## antipolar orthorhombic (Pbca) ZrO2 with Si on 6.25% of the cation sites, with the dopants filling adjacent cation planes in turn, normal to the polar phase's c axis, stress-free, Zr30Si2O64 cell
r²SCAN+rVV10 results
mean Bader charge of Si: 3.30 e
mean Bader charge of Zr: 2.69 e
mean Bader charge of O: -1.36 e